First-principles data

When triclinic Al2InGa3As2N4 (P1, No. 1) is calculated with rSCAN (remark: doubtful: it includes the strain energy of another functional's geometry), the formation energy is -0.6 eV per atom.
We ran DFT-PBEsol on willemite-II Si3N4 (I-43d) and found that its formation energy is -1.1 eV per atom. When Si3N4 (β, P63) is measured, the formation enthalpy is -827.8 kJ/mol, or -1.226 eV/atom.
We ran revTPSS on tetragonal HfSiSe (P4/nmm, No. 129) (remark: doubtful: it includes the strain energy of another functional's geometry) and found that its formation energy is -1.1 eV per atom.
We ran DFT (LDA) on trigonal ScGa3Al2N6 (P3m1, No. 156) (remark: doubtful: it includes the strain energy of another functional's geometry) and found that its formation energy is -1.3 eV per atom.
When orthorhombic Pt2Ge3 (Pnma, No. 62) is calculated with DFT-PBEsol, the formation energy is -0.5 eV per atom.
When triclinic GeO2 (P1, No. 1) is calculated with PBEsol+D3 (remark: doubtful: it includes the strain energy of another functional's geometry), the formation energy is -1.4 eV per atom. Measurements on GeO2 (hexagonal, P3121) find a formation enthalpy of -551 kJ/mol, or -1.904 eV/atom (298 K).
We ran DFT-PBEsol on monoclinic TaAsP (C2/m, No. 12) and found that its formation energy is -0.6 eV per atom.
When orthorhombic NbWMo2 (Cmmm, No. 65) is calculated with PET-OMat-S (machine-learned potential), the formation energy is 0.0 eV per atom.
When tetragonal Hf2N2O (I4/mmm, No. 139) is calculated with PW91 (remark: doubtful: it includes the strain energy of another functional's geometry), the formation energy is -2.3 eV per atom.
When TiGeSi (F222) is calculated with PET-MAD-S 1.6 (machine-learned potential), the formation energy is -0.4 eV per atom.
When monoclinic Cd2BiSbGa2S8 (C2, No. 5) is calculated with DFT-PBE, the formation energy is -0.4 eV per atom.
We ran PBEsol+D3(BJ) on tetragonal BaH2GeO4 (I-42d, No. 122) (remark: doubtful: it includes the strain energy of another functional's geometry) and found that its formation energy is -1.9 eV per atom.